DFT results

1. Ti4ZnAlC2 (P-6m2): r2SCAN meta-GGA small-sphere absorption in water over the 400–700 nm range 14 μm²/μm³, small-sphere absorption in water over the 700–1350 nm range 6.7 μm²/μm³